crystal & symmetry & case & method & remark & result \\
\hline
substitutional Cu at a site 2.1 Å below the Ru(0001) surface & - & - & rev-vdW-DF2 & this method missed its lab check on pure metals & substitution energy of Cu for Ru relative to bulk Cu and bulk Ru 0.94 eV; E$_{segr}$ from a like site at 4.2 Å depth to this site (negative if exothermic) 0.11 eV \\
Rh(PF$_{3}$) adsorbate on Rh(111) & - & - & RPBE//rev-vdW-DF2 & the same calculation in rev-vdW-DF2 missed its lab check; some starts fell apart, so it may be short-lived & formation energy taking Rh(s), HF(g), PH$_{3}$(g) and H$_{2}$(g) as the reference states -0.93 eV \\
freestanding Hf$_{0.5}$Zr$_{0.5}$O$_{2}$ membrane with (101) faces and 8 cation layers, derived from the polar oIII polymorph (Pca2_1) & - & polarization along c, Hf and Zr on alternating planes, (1×2) surface cell of 74 Å² with 3 extra F⁻ on the positive side and 3 F on O sites on the negative side & one-shot HSE06 on r2SCAN+rVV10 orbitals and geometries & not checked against measurements; the k-mesh can miss a band edge & ionization potential E$_{vac}$ − E$_{VBM}$ at the positively polarized surface 8.12 eV; ionization potential of the negatively polarized surface 7.80 eV; electron affinity (positive polarization face) 3.21 eV; electron affinity (negative polarization face) 2.90 eV; theoretical electronic band gap (counting any surface states) 4.9 eV \\
a shorted capacitor of polar (Pca21) Hf0.5Zr0.5O2 (111) between Ru(0001) electrodes & - & 6 cation planes thick, ordered alloy, hcp Ru strained to fit the film, abrupt single-domain model, polarization counted from cubic fluorite, with 1/2 H added for each outermost cation at its top interface & TASK on r2SCAN+rVV10 geometries & not checked against measurements; such voltages were far off in lab checks, mostly with the wrong sign & top-minus-bottom electron barrier asymmetry at D = 0, expressed as a voltage 0.00 V \\
Mg + Hg system (two neutral atoms in free space) & - & pair energy minus the sum of the isolated-atom energies, lowest state found & scalar-relativistic LDA & not checked against measurements & potential energy of interaction with the atoms 1.2 Å apart 52.55 eV; potential energy of interaction with the atoms 1.3 Å apart 35.11 eV; potential energy of interaction with the atoms 1.4 Å apart 23.71 eV; potential energy of interaction with the atoms 1.5 Å apart 16.18 eV; potential energy of interaction with the atoms 1.6 Å apart 11.12 eV; potential energy of interaction with the atoms 1.8 Å apart 5.242 eV \\
gas-phase proton-transfer reaction NbF$_{5}$ + CH$_{3}$OH → Nb(CH$_{3}$O)F$_{4}$ + HF & - & - & CCSD(T)//ωB97X-D3(BJ) & the same calculation in ωB97M-V missed its lab check on transition metals' reaction enthalpies & ΔH of reaction at 298 K -5.2 kJ mol⁻¹ \\
dissociation of adsorbed BN(CH$_{3}$)$_{2}$ into adsorbed N(CH$_{3}$)$_{2}$ and B on Mo(110) & - & - & harmonic transition-state theory on optB88-vdW//rev-vdW-DF2 & the same calculation in rev-vdW-DF2 missed its lab check on barriers & log10 of the rate constant of the forward reaction in s⁻¹ at 200 °C -1.3; log10 of the rate constant of the forward reaction in s⁻¹ at 300 °C 1.2; log10 of the rate constant of the forward reaction in s⁻¹ at 400 °C 3.0; log10(k$_{rev}$/s⁻¹) at 300 °C, per site at unit coverages 5.2 \\
B82-Zr$_{2}$Al & - & r2SCAN-relaxed structure & LAK + Boltzmann transport with a constant relaxation time & the same calculation in r2SCAN missed its lab check on Hall coefficients for a constant mean free path; a component's sign depends on the scattering that is assumed & weak-field ordinary Hall coefficient at 295 K with the magnetic field along the a axis 0.629 ×10⁻¹⁰ m³/C; ordinary Hall coefficient R$_{0}$ in the low-field limit (T = 295 K, H ∥ c, negative for electrons) 4.03 ×10⁻¹⁰ m³/C; orientationally averaged weak-field ordinary Hall coefficient at 295 K 1.76 ×10⁻¹⁰ m³/C \\
perovskite (CaTiO$_{3}$)_8 containing 4 substitutional Zr at Ti positions & - & one SQS realization, zero-stress geometry, s.g. P1, a ≤ b ≤ c in pseudocubic notation & DFT (LDA) & not checked against measurements; the cell is polar, so this may be a frozen ferroelectric's response; includes local shifts around the defects & ionic contribution to the polarization based on formal charges 7.5 μC/cm2 \\
cubic scandia & Ia$\bar{3}$, cubic & pair made of the H interstitial and the H interstitial, lowest-energy configuration for each charge state & DFT-HSE06 & the pair may not be bound; not checked against measurements & ΔE$_{form}$ at ε$_{vol}$ = -1.5% (hydrostatic), q = +2, E$_{F}$ at VBM 98 meV; ΔE$_{form}$ at ε$_{vol}$ = +1.5% (hydrostatic), q = +2, E$_{F}$ at VBM -99 meV; E$_{f}$(ε) − E$_{f}$(0) for charge state q = +2 with E$_{F}$ at the VBM, biaxial strain ε = -2% in the (001) plane, most favorable orientation 232 meV; E$_{f}$(ε) − E$_{f}$(0) for charge state q = +2 with E$_{F}$ at the VBM, biaxial strain ε = +2% in the (001) plane, most favorable orientation -39 meV; formation enthalpy change of the defect in charge state +2 with uniaxial loading along [110] to -1% strain, preferred orientation, Fermi energy at the valence-band edge 45 meV; formation enthalpy change of the defect in charge state +2 with uniaxial loading along [110] to +1% strain, preferred orientation, Fermi energy at the valence-band edge -25 meV \\
gaseous MoCl2(OiPr)3 & - & - & PBE0-D3(BJ) & - & permanent dipole moment 2.92 D; E$_{HOMO}$ -6.23 eV; theoretical HOMO-LUMO separation 3.15 eV; E$_{ZPVE}$ 781.8 kJ mol⁻¹; molar entropy under standard conditions of pressure, 298 K 648 J/(mol K); harmonic frequency of the mode with the highest IR intensity 1013 1/cm \\
fluorinated bixbyite In2O3(111), with 10.1 F per nm² & - & band of the In-F stretch of F bonded to two In (4 modes per cell), A$_{cell}$ = 1.8 nm² & DFT-PBEsol & not checked against measurements; one of several forms of this termination; noisy force constants; less sure, as it couples to atoms that were held; rough, from few k-points & in-plane IR intensity per cell (x + y) 330 km/mol \\
gaseous MoCl2(OMe) & - & name: dichloro(methoxo)molybdenum & ωB97M-V//ωB97X-D3(BJ) & - & Mo 4d component of the MO emptied upon vertical ionization 73 %; Cl 3p component of the MO emptied upon vertical ionization 10 %; O 2p component of the MO emptied upon vertical ionization 9 %; root-mean-square radius of the orbital emptied on vertical ionisation 1.5 Å \\
bcc-W(110)/B1-TiN(001)/bcc-W(110) trilayer with 6 atomic layers of TiN & - & stack listed bottom to top, 15:12:15 surface unit cells, maximum strain 2.2%, twist between close-packed rows of successive crystals 8° then 8° & r2SCAN + Landauer transport & this method missed its lab check on sharp joins of pure metals; an idealized interface & resistance-area product 3.21 fΩ m²; R̄ 72.0 %; area-normalized Landauer conductance 0.2239 ×10¹⁵ S/m² \\
amorphous In-Ga-Zn-O (In:Ga:Zn = 5:1:6) & - & O atom (bonded to 4 In at 2.07 to 2.32 Å), defect-free, melt-quenched sample 3 & LAK on r2SCAN geometries & such values missed their lab check; a learned potential made the glass; the sign means little, as η is near 1 & C_Q (e²qQ/h) of ¹⁷O -1.53 MHz \\
alpha-germanium & - & divacancy (V2), at the measured lattice, charge -3, spin 1/2, about C1 symmetry, nucleus: Ge with 3 Ge at 2.49 to 2.53 Å, 4.28 Å from the atom with the most spin & DFT-HSE06 & probably depends on the cell's size; sensitive to the k-mesh & spin density integrated over the atom's Voronoi cell -0.037 electrons; spin-up minus spin-down s occupation in the atom's PAW sphere -0.011 electrons; site-projected net spin of p character (PAW sphere) -0.013 electrons \\
an adlayer of NH2 on Si-terminated MnP-type RhSi(011) (axes b < a < c) & - & 1.58 nm² cell & RPBE//rev-vdW-DF2 & not checked against measurements; the surface itself rearranges; may be far too high, as forms that rebuild the surface were set aside & mean reaction energy per adsorbate for forming the adlayer from NH$_{3}$(g) and H$_{2}$(g), at 13.9 nm⁻² 0.47 eV \\
amorphous Ga2O3 & - & Ga atom (with a share of the trapped electrons; neighbours O at 1.87, 1.90 and 1.93 Å; nearest metal Ga at 2.46 Å; 1.66 Å from the defect) at an O vacancy (charge 0; the missing O was bonded to 3 Ga; nearest metals Ga at 1.7 Å, Ga at 1.9 Å, Ga at 3.1 Å, Ga at 3.2 Å and Ga at 3.7 Å) & DFT-r2SCAN & not checked against measurements; a learned potential made the glass; includes a lasting rearrangement of the glass; with the core hole its sign may differ & initial-state Ga 1s binding energy relative to the average for gallium in the defect-free film -0.05 eV; initial-state ΔBE(Ga 1s) vs. the same atom without the defect -0.03 eV \\
amorphous In-Ga-Zn oxide (In:Ga:Zn = 5:1:3) & - & O atom (bonded to 1 In, 1 Ga and 2 Zn at 1.93 to 2.21 Å), defect-free, quenched sample 3 & HSE06 on r2SCAN geometries & such values missed their lab check; a learned potential made the glass & C_Q (e²qQ/h) of ¹⁷O 2.12 MHz \\
Al/Sc-terminated Al$_{3}$Sc(111) with one Sc atom 0.2 Å below the surface replaced by Zr & - & - & r2SCAN+rVV10 on rescaled rev-vdW-DF2 geometries & the same calculation in rev-vdW-DF2 missed its lab check on pure metals & substitution energy of Zr for Sc relative to bulk Zr and bulk Sc -0.29 eV; E$_{segr}$ from a like site at 4.9 Å depth to this site (negative if exothermic) -0.04 eV \\
amorphous In-Ga-Zn-O (In:Ga:Zn = 2:1:1) & - & Zn atom (neighbours O at 1.94, 2.01 and 2.03 Å; H at 1.67 Å; nearest metal In at 2.95 Å; 1.67 Å from the defect) at interstitial H (charge -1; as H on metal; nearest metals Zn at 1.7 Å, In at 2.0 Å, Ga at 2.7 Å, In at 3.2 Å and In at 3.3 Å) & LAK on r2SCAN geometries & such values missed their lab check; a learned potential made the glass; usually not the lowest form at this charge; the sign means little, as η is near 1 & ⁶⁷Zn quadrupole coupling constant (C_Q) -22.6 MHz; asymmetry parameter of the nuclear quadrupole interaction 0.92 \\
a-InGaZnO$_{4}$ & - & In atom (neighbours O at 2.14, 2.17, 2.18, 2.22, 2.28 and 2.36 Å; nearest metal Zn at 3.12 Å; 5.7 Å from the defect) at an O vacancy (charge +1; the missing O was bonded to 3 In and 1 Ga; nearest metals In at 2.0 Å, In at 2.1 Å, In at 2.4 Å, Ga at 2.4 Å and Ga at 2.9 Å) & LAK on r2SCAN geometries & not checked against measurements; a learned potential made the glass; the isotropic part lacks core polarization; this form is never the stable one in HSE06 & isotropic ¹¹⁵In HFCC 69.6 MHz; ¹¹⁵In hyperfine coupling tensor principal component (smallest in magnitude) 66.4 MHz; intermediate-magnitude principal value of the ¹¹⁵In hyperfine tensor 66.6 MHz; principal hyperfine parameter A$_{ii}$ of ¹¹⁵In (largest in magnitude) 75.6 MHz \\
InAs (indium arsenide) & P6$_{3}$mc, hexagonal & growth-type intrinsic stacking fault (I1) on (0001) & LDA on r2SCAN geometries & - & −eΔφ across the fault, going toward the cation face (φ = electrostatic potential) -0.006 eV \\
M-phase (P21/c) ZrO$_{2}$ (110) film with 6 layers of metal ions and vacuum on both sides & - & pristine surface & r2SCAN+rVV10 & not checked against measurements & average bond length of 2-fold coordinated surface O 1.99 Å; Bader partial charge averaged over surface oxygen atoms bridging 2 cations -1.25 e; average bond length of 3-fold coordinated surface O 2.12 Å; Bader partial charge averaged over surface oxygen atoms bridging 3 cations -1.32 e \\